Simulation summary

## hexagonal Zr₃Ti₂Ga₃ (P6₃/mcm, #193), (101̄1) surface, terminated by 2 Zr, with TiGa beneath
DFT-r2SCAN results
WF: 3.35 eV

## cubic In₃GaO₆ (Ia3̄, #206), substitutional Mg on the Ga site
r²SCAN with HSE06 band edges results
remark: further charges may be stable
(0/-) CTL above the VBM: 0.80 eV
(0/-) CTL below the CBM: 1.94 eV

## orthorhombic Li₃RhH₆ (Pnma, #62), (1 0 1) surface, terminated by H (out of LiH), with Li, Li (out of LiH) and 2 H beneath
DFT-r2SCAN results
out-of-plane displacement of outer hydrogen atoms (positive away from the slab centre): 0.06 Å

## petedunnite (CaZnSi₂O₆) (C2/c, #15), substitutional Li on the Ca site
r²SCAN with HSE06 band edges results
remark: further charges may be stable
zero-phonon line (ZPL) for electron capture at q = 0: 4.89 eV
reorganization energy for electron capture by the q = 0 defect: 1.33 eV
mean energy of the phonons coupled to electron capture by a center of charge 0: 78 meV
lower bound to the Huang-Rhys S factor for electron capture at a centre in charge state 0: 17.0
classical nonradiative multiphonon (NMP) barrier for electron capture in charge state 0: 2.40 eV
luminescence peak if a centre of charge 0 captures an electron radiatively: 3.57 eV

## tetragonal Ba₂RuRhGe₂ (P4̄m2, #115)
r²SCAN+rVV10 results
exfoliation energy: 32.1 meV Å⁻²
exfoliation energy: 99 meV per atom
Fermi-level DOS of the isolated layer: 0.88 per eV per atom
monolayer WF: 2.37 eV
net magnetic moment of the monolayer: 0.46 μB per formula unit

## tetragonal Hf₂Ag (I4/mmm, #139), (1 0 3) surface, Hf₂Ag-terminated, with Hf₂Ag beneath
DFT-r2SCAN results
average surface stress (fxx + fyy)/2 (positive in tension): 2.0 N/m

## zinc-blende InP, Na diffusing interstitially, charge state +1
DFT-HSE06 results
barrier to long-range migration in 3D: 0.91 eV

## orthorhombic Ca₂Al₂Sn₂O₉ (Pbcn, #60), substitutional La on the Ca site
r²SCAN with HSE06 band edges results
remark: further charges may be stable
N_unpaired (q = +1): 0.00
N_unpaired (q = 0): 1

## β-Y₅Mg₂₄, (2 1 1) surface, terminated by 2 Mg, with Y₂Mg₂ beneath
DFT-r2SCAN results
WF: 3.36 eV

## rhombohedral NaErS₂ (R3̄m, #166), Er-site vacancy
r²SCAN with HSE06 band edges results
remark: further charges may be stable; 4f levels left out
(3+/+) CTL above the VBM: 0.37 eV
(3+/+) CTL below the CBM: 2.88 eV
(+/2-) CTL above the VBM: 1.13 eV
(+/2-) CTL below the CBM: 2.13 eV
(2-/3-) CTL above the VBM: 1.44 eV
(2-/3-) CTL below the CBM: 1.81 eV

## orthorhombic Cs₂CrO₄ (Pnma, #62), (1 0 1) surface, terminated by 2 O, with Cs beneath, from the bulk band edges
DFT-HSE06 results
ionization energy: 6.84 eV

## orthorhombic PrYbSe₃ (Cmcm, #63), (0 2 1) surface, terminated by half a plane of Yb, with Se beneath
r²SCAN+rVV10 results
E_surf: 0.89 J m⁻²

## trigonal BaMgAu₂Zn₂ (P3̄m1, #164), (0001) surface, terminated by half a plane of Ba, with AuZn beneath
DFT-r2SCAN results
out-of-plane displacement of outer barium atoms (positive away from the slab centre): -0.34 Å

## ferrotapiolite (FeTa₂O₆)
r²SCAN+U results
magnetic moment: 0.00 μB/atom

## monoclinic Cu₂In₂Se₃S (C2, #5), substitutional Mg on the In site, in the growth that favours it most
r²SCAN with HSE06 band edges results
E_f(q = 0, EF = E_VBM): 0.93 eV
E_f(q = -1, EF = E_VBM): 0.96 eV

## BaCa(CO3)2 (P321), Cl on O's site, site 6g at 0.18 0.65 0.18
r²SCAN with HSE06 band edges results
zero-phonon line (ZPL) for electron capture at q = 0: 3.19 eV
reorganization energy for electron capture by the q = 0 defect: 2.78 eV
mean energy of the phonons coupled to electron capture by a center of charge 0: 71 meV
lower bound to the Huang-Rhys S factor for electron capture at a centre in charge state 0: 39.0
classical nonradiative multiphonon (NMP) barrier for electron capture in charge state 0: 0.01 eV